formula & symmetry & system & method & result \\
\hline
tetragonal CdGePb₂O₄ & I4mm, no. 107 & - & r2SCAN+rVV10 & calculated density 7.893 g/cm3; mean NN distance 2.193 Å; a 5.565 Å; c lattice constant 27.04 Å; ⟨d_NN⟩ (Ge site, 4-fold coordination) 2.111 Å \\
trigonal RuCoPtSi₆ & P3m1, no. 156 & on the lattice of RuCoNiSi6 & r²SCAN & N(E) within ~0.2 eV of E_F 0.311 states/eV per atom \\